{"compound": "Zr6PdZn", "space_group": "Pm-3", "method": "r²SCAN", "electrons per atom (filled shells, Zr 4d)": 3.2, "band centre from the Fermi level (filled shells, Zr 4d) [eV]": -1.28, "electrons per atom (filled shells, Pd 4d)": 9.1, "band centre from the Fermi level (filled shells, Pd 4d) [eV]": -3.38, "electrons per atom (filled shells, Zn 3d)": 9.9, "band centre from the Fermi level (filled shells, Zn 3d) [eV]": -6.84}
{"compound": "Ni₇GeP₂", "space_group": "I4/mmm", "method": "r²SCAN", "nearest neighbours (Ni–P) [Å]": 2.21, "nearest neighbours (Ni–Ge) [Å]": 2.51, "nearest neighbours (Ni–Ni) [Å]": 2.51}
{"compound": "Ba₂HfS₄", "space_group": "I4/mmm", "method": "r2SCAN+rVV10", "bulk over shear modulus": 1.90, "longitudinal sound speed [km/s]": 4.64, "transverse sound speed [km/s]": 2.58, "mean sound speed [km/s]": 2.88, "Debye temperature [K]": 285, "minimum lattice thermal conductivity [W/(m K)]": 0.60}
{"compound": "ZnIn₈Sn₂", "space_group": "C2/m", "method": "r²SCAN", "states at Fermi level with spin-orbit coupling [per eV per atom]": 0.39}
{"compound": "Pd5Pt4Al4", "space_group": "I4/m", "method": "r²SCAN", "plasma frequency [eV]": 4.54, "rms Fermi velocity [×10⁵ m/s]": 5.64, "resistivity times mean free path [×10⁻¹⁶ Ω m²]": 15.1, "lowest plasma frequency [eV]": 4.40, "highest plasma frequency [eV]": 4.61, "resistivity times mean free path along best axis [×10⁻¹⁶ Ω m²]": 14.2}
{"compound": "CoFeF₅", "space_group": "Immm", "method": "r2SCAN+U", "mean Bader basin volume (Co) [Å³]": 10.5, "mean Bader basin volume (Fe) [Å³]": 7.0, "mean Bader basin volume (F) [Å³]": 14.7}
{"compound": "Co6NiPd", "space_group": "C2/m", "method": "r²SCAN", "nearest neighbours (Co–Co) [Å]": 2.43, "nearest neighbours (Co–Ni) [Å]": 2.44, "nearest neighbours (Co–Pd) [Å]": 2.54}
{"compound": "ZrTi₅Mn₄", "space_group": "P4/mmm", "method": "r²SCAN", "wavelength (dip in reflectance) [nm]": 440, "reflectance (dip in reflectance) [%]": 50}
{"compound": "YMn2S4", "space_group": "P-1", "method": "r²SCAN", "net moment [μB/atom]": 0.0}
{"compound": "Ag₂CoV₂Te₆", "space_group": "C2/m", "method": "r2SCAN+rVV10", "energy of formation [eV/atom]": -0.2}
{"compound": "BaRh₂GaAs", "space_group": "I4mm", "method": "r²SCAN", "width of hyperbolic range [eV]": 0.00, "mean interband ε2 from 800 to 2500 nm": 20}
{"compound": "Sr₂Zn₂Si₃", "space_group": "Cmcm", "method": "r²SCAN", "states at the Fermi level [per eV per atom]": 0.23}
{"compound": "CaEuH₂I₂", "space_group": "P4mm", "method": "r2SCAN+rVV10", "calculated least direct gap [eV]": 1.04, "calculated band gap with spin-orbit coupling [eV]": 0.71}
{"compound": "CeDyZn2As2O2", "space_group": "P4mm", "method": "r²SCAN", "site moments without the 4f moments of Dy (Ce) [μB]": 0.89}
{"compound": "Y₆GeP₂Se₃", "space_group": "C2/m", "method": "r²SCAN", "elastic constant (C11) [GPa]": 180, "elastic constant (C12) [GPa]": 28.6, "elastic constant (C13) [GPa]": 33.5, "elastic constant (C22) [GPa]": 153, "elastic constant (C23) [GPa]": 65.3, "elastic constant (C33) [GPa]": 144}
{"compound": "ScPd₃Sn₂", "space_group": "Cmmm", "method": "r²SCAN", "interband ε2 (0.5 eV)": 78, "interband ε2 (0.75 eV)": 56, "interband ε2 (1 eV)": 37, "interband ε2 (1.25 eV)": 29, "interband ε2 (1.5 eV)": 23, "interband ε2 (2 eV)": 15}